Calculated properties

compound, functional, remark, thermochemical threshold E_th(0 K) [eV]
electron-impact ion-pair formation from gas-phase AlH2(CF3) giving rearranged AlH(CF3)⁺ and H⁻, PBE0-D3(BJ)//ωB97X-D3(BJ), not checked against measurements, 9.17
gas-phase dissociative ionization e⁻ + HfCp2(OMe) → HfCp(OMe)⁺ + Cp + 2 e⁻, B2GP-PLYP-D3(BJ)//ωB97X-D3(BJ), not checked against measurements, 10.35
"dissociative attachment of a free electron to RuF(CO)4 (gas phase, products Ru(CO)4⁻ and F)", r2SCAN-D4//ωB97X-D3(BJ), not checked against measurements, 1.48
the gas-phase dissociative electron attachment e⁻ + GaH2(NH3) → GaH2⁻ + NH3, PBE0-D3(BJ)//ωB97X-D3(BJ), not checked against measurements, -0.40